First-principles data

Li2 Nb2 S1 Se3 [P3m1], substitutional Ti on the Nb site (Ti_Nb) (next to 3 S and 3 Se), 1/8 substitution by SevenNet-0 (machine-learned potential) -> substitutional energy -0.55 eV
Ga1 O3 Y1 [C2/c] by DSH -> calculated width of the largest electronic gap close to EF 6.601 eV, calculated occupied-unoccupied gap 6.601 eV
Ba1 Pd1 Sn3 [I4mm] by r2SCAN+SOC (remark: doubtful: it includes the strain energy of another functional's geometry) -> E_form -0.68 eV atom⁻¹
Cu1 Ni1 Te1 [P4/nmm] by PBEsol -> atomic volume 15.5 Å3/atom
C3 N6 Y2 [C2/m], substitutional Sm on the Y site (Sm_Y), 1/6 substitution by RS-DDH (remark: doubtful) -> calculated width of the largest electronic gap close to EF 2.955 eV
Gd1 Pd1 Tl1 [P-62m], (10-10) facet, film thickness 6.7 Å by PBEsol -> surface energy γ 1.28 J/m^2
γ-gallium selenide, substitutional Zr on the Ga site (Zr_Ga) (site 1 of 2), 1/14 substitution by r2SCAN+D3(BJ) -> lattice parameter along the a axis 3.788 Å, unit-cell parameter c 24.21 Å, avg. dopant–NN distance (4 neighbors) 2.611 Å, volumetric strain based on volume per atom 2.188 %
Au2 In2 Sb1 Sn1 [P-4m2], substitutional Pb on the Sb site (Pb_Sb), 1/4 substitution by PBEsol -> DOS within ~0.4 eV of EF 0.419 states/eV per atom
Al2 As3 B1, (010)-oriented slab, thickness ≈ 11 Å, indices referred to the ordered cell by HSE06 -> calculated direct gap Eg,dir 1.489 eV
Ca5Zn2Sb [Fmmm], neutral Sb vacancy, 32-atom cell by r²SCAN -> avg. 1NN radial relaxation around the defect (+ outward, − inward) 0.051 Å, displacement d_max of the most displaced host atom 0.229 Å
Ag2SiSe3 [Cm] by HSE06 -> calculated bandgap 0.59 eV
Cu5SnAs [P4/mmm] by LDA -> DOS within ~0.4 eV of EF 0.271 states/eV per atom
O6 Ru2 Sr1 [P-31m] by PBEsol+DMFT -> largest paramagnetic-state d-shell local moment at long times 0.790 Bohr magnetons, largest instantaneous d-shell moment m_inst 1.860 Bohr magnetons
Mg3Zn8Ga [Cm], neutral Mg vacancy (next to 3 Ga, 1 Mg and 12 Zn), 36-atom cell by HSE06 -> DOS within ~0.4 eV of EF 0.249 states/eV per atom
N2 Ti4 Zn1 [Cmcm], neutral Zn antisite on the Ti site (Zn_Ti) (14-fold site), 42-site supercell by PBEsol -> DOS within ~0.4 eV of EF 0.480 states/eV per atom
Ba1 Cu1 Ga2 [Cmcm] by r2SCAN+D3(BJ)-ATM -> DOS within ~0.2 eV of EF 0.432 states/eV per atom
Hf3 S2 Se2 Te2 [C2], neutral Te antisite on the S site (Te_S), 27-site supercell by r2SCAN+D3(BJ) -> avg. 1NN radial relaxation around the defect (+ outward, − inward) 0.054 Å, displacement d_max of the most displaced host atom 0.065 Å
silver gallium telluride [P-4m2], neutral Ag vacancy (V_Ag), 32-site supercell by HSE06 -> calculated width of the largest electronic gap close to EF 0.623 eV, calculated occupied-unoccupied gap 0.000 eV [experiment: undoped AgGaTe2 (chalcopyrite, I-42d): band gap 1.32 eV (direct)]
Au3 Sr1 [R-3m], (11-20) facet, film thickness 7.0 Å by r2SCAN+SOC -> DOS within ~0.2 eV of EF 0.219 states/eV per atom
lanthanum niobate [I41/a], substitutional Ce on the La site (Ce_La), Ce doping level: 10% by PBEsol -> lattice parameter along the a axis 5.365 Å, unit-cell parameter c 11.48 Å, avg. dopant–NN distance (8 neighbors) 2.456 Å, volumetric strain based on volume per atom -0.330 %
LiAgHgBr4 [I-4] by PET-OMat-S (machine-learned potential) -> incompressibility 10 GPa
Ca1 Ir1 Mg2 [Cmcm], substitutional In on the Mg site (In_Mg), 1/16 substitution by r²SCAN -> substitutional energy -0.40 eV
Br6 Na1 Rb2 Sc1 [I4/m], neutral H in an interstitial position (H_i), 30-site supercell by r²SCAN (remark: doubtful) -> max. atomic spin moment ms 0.739 Bohr magnetons
Ga1 Pd2 Sr2 [Fdd2], (100) facet, film thickness 10.1 Å by PBEsol -> mean nearest-neighbour distance 2.718 Å, distance between the top and bottom atomic planes of the slab 9.503 Å, minimum interatomic distance 2.465 Å
BaCoF6 [R-3m], (11-20) surface, 10.9 Å film by HSE06 (remark: doubtful: the cell isn't fully relaxed) -> EA 7.10 eV
Ga4 In2 S3 Se2 Te1 [Cm] by r2SCAN-L -> me* 0.27 mₑ
Mg2 O3 Zn1 [Cmmm], substitutional Au on the Mg site (Au_Mg) (site 1 of 3), 1/16 substitution by PBEsol -> total magnetic moment per cell 1 Bohr magnetons, max. atomic spin moment ms 0.489 Bohr magnetons
C1 Zr3 [R-3m], (11-20) facet, film thickness 4.9 Å by r²SCAN -> surface energy γ 2.13 J/m^2
Cu3 Pt2 Sc3 [P-62m] by r²SCAN -> atomic volume 17.1 Å3/atom
Ca1 Cu1 Ge2 Pt1 [I-4m2], (100) facet, film thickness 6.3 Å by HSE12+SOC (remark: doubtful: it includes the strain energy of another functional's geometry) -> surface energy γ 1.07 J/m^2
Ag1 F6 Pt1 [P-31c] by PBEsol -> DOS within ~0.4 eV of EF 0.790 states/eV per atom
Sn4 Ti7 [C2/m], substitutional Ga on the Sn site (Ga_Sn) (10-fold site), 1/12 substitution by r2SCAN+D3(BJ) -> DOS within ~0.4 eV of EF 0.921 states/eV per atom